Calculated properties

Mo-on-Mo(111) thermal ALD with a Mo(EtPh)2 dose ahead of each H$_2$O dose, doses: 10 Pa for 2 s then 100 Pa for 10 s, with 5 s purges, PhEt: ethylbenzene; a mean-field microkinetic model on r2SCAN+rVV10//rev-vdW-DF2 (worse than guessing on published processes) (remark: this model missed its lab check; the precursor already loosens a ligand as it lands; the model has no sink for the precursor's carbon, so any that stays limits growth; saturation is unsure, as dense layers rebuild the surface; self-limited growth; growth that counts as self-limited may still rise with the dose); net GPC (Mo, 400 °C): 13 atoms/nm²
thermal ALD of MoSi2 on Mo/Si-terminated tetragonal MoSi2(110) from Mo(N(CH3)2)4, then SiH4, doses: 10 Pa for 2 s then 100 Pa for 10 s, with 5 s purges; a mean-field microkinetic model on optB88-vdW//rev-vdW-DF2 (worse than guessing on published processes) (remark: this model missed its lab check; growth from the precursor alone may be false; the model has no sink for the precursor's carbon, so any that stays limits growth; saturation is unsure, as dense layers rebuild the surface; unlimited, CVD-like growth from an endless supply of gas, with solid C favoured); net GPC (Mo, 200 °C): 0.46 atoms/nm²; net GPC (Si, 200 °C): 0.91 atoms/nm²